Calculated properties

| Crystal | Space group | System | Functional | Volume [Å³/atom] |
|---|---|---|---|---|
| Zr2Mn3In | R-3m | at 5 GPa | GGA-PBEsol | 15.1 |